DFT results

r2SCAN meta-GGA predicts that orthorhombic ScTaGe (Pnma) has a shear modulus of 65 GPa and a Young's modulus of 167 GPa.

r2SCAN meta-GGA gives Tm3Pd2In3 (P-62m) a shear modulus of 37 GPa and a Young's modulus of 98 GPa.

r2SCAN meta-GGA gives monoclinic Nd8O9Se3 (P21/m) a shear modulus of 49 GPa and a Young's modulus of 120 GPa.

r2SCAN meta-GGA gives orthorhombic Fe10Pd17Al3 (Cmm2) a shear modulus of 41 GPa and a Young's modulus of 113 GPa.

r2SCAN meta-GGA predicts that Y3GaS6 (Cmc21) has a shear modulus of 33 GPa and a Young's modulus of 85 GPa.

r2SCAN meta-GGA gives TaWGaB2 (Pmmn) a shear modulus of 171 GPa and a Young's modulus of 423 GPa.

r2SCAN meta-GGA predicts that monoclinic La3Pd4Zn7 (C2/m) has a shear modulus of 22 GPa and a Young's modulus of 62 GPa.

r2SCAN+U gives triclinic NiV2O6 a shear modulus of 61 GPa and a Young's modulus of 154 GPa.

r2SCAN meta-GGA gives monoclinic Ca2ZnGa (P21/m) a shear modulus of 22 GPa and a Young's modulus of 55 GPa.

r2SCAN meta-GGA gives trigonal Cr3Ta9S16 (P-3m1) a shear modulus of 67 GPa and a Young's modulus of 165 GPa.

r2SCAN meta-GGA gives triclinic Na3SrTaO5 (P-1) a shear modulus of 44 GPa and a Young's modulus of 110 GPa.

r2SCAN+rVV10 predicts that Li6Bi7Te14 (P2/m) has a shear modulus of 18 GPa and a Young's modulus of 45 GPa.

r2SCAN meta-GGA predicts that monoclinic SrReO4 (P21/c) has a shear modulus of 35 GPa and a Young's modulus of 87 GPa.

r2SCAN meta-GGA gives hexagonal BaAu5 (P6/mmm) a shear modulus of 17 GPa and a Young's modulus of 48 GPa.

r2SCAN meta-GGA gives cubic Nb13N16 (Pm-3n) a shear modulus of 158 GPa and a Young's modulus of 400 GPa.

r2SCAN meta-GGA gives orthorhombic HfSnO4 (Pmmm) a shear modulus of 103 GPa and a Young's modulus of 266 GPa.